DFT results

A sheet of PdTaVS6 was studied in PBEsol, where its DOS within ~0.2 eV of EF equals 0.563 states/eV per atom, its spin polarization P close to the Fermi level equals 62.43 % and its largest local spin magnetic moment μ_spin equals 1.338 μ_B. InGaCuO4 in R3m (+0.75% uniaxial strain along [11-20]) was studied in PBE, where its DOS within ~0.2 eV of EF equals 0.290 states/eV per atom, its spin polarization P close to the Fermi level equals -89.08 %, its largest local spin magnetic moment μ_spin equals 0.617 μ_B, its total energy per atom referenced to zero strain equals 0.124 meV/atom and its longitudinal stress in uniaxial tension (+) or compression (−) equals 0.607 GPa. Ca2NbO6Ru in #123 (pressure: 1.5 GPa) was studied in PBEsol, where its DOS within ~0.2 eV of EF equals 0.309 states/eV per atom, its spin polarization P close to the Fermi level equals 4.30 % and its largest local spin magnetic moment μ_spin equals 0.104 μ_B. CoGaMn2N in #123 (+6.75% shear, axes [100] and [001]) was studied in PBEsol, where its DOS within ~0.2 eV of EF equals 0.876 states/eV per atom, its spin polarization P close to the Fermi level equals -5.27 % and its largest local spin magnetic moment μ_spin equals 1.672 μ_B.